First-principles data

Q: What does DFT-PBEsol give for Ta-site Pd impurity at the edge dislocation (b = 1/2⟨111⟩) in Ta [Im-3m, No. 229] (Burgers vector 1/2⟨111⟩, line along ⟨112⟩, glide plane (110), one defect per 8.0 Å of line)?
A: The distance from Pd to its nearest atom (in the bulk) is 2.84 Å and the Löwdin charge of Pd (in the bulk) is 0.39 e.